DFT results

Calculations on a near-interface B_Si defect on a Si DB site (three N neighbors) in the SiO$_2$/Si$_3$N$_4$ stack (depth in a-Si$_3$N$_4$ = 6.8 Å, relative to interface 1) with HISS (remark: one site in one model; the same calculation in HSE06 missed its lab check) yield a thermodynamic transition level ε(0/-2) relative to the valence band maximum of amorphous Si$_3$N$_4$ of 3.64 eV.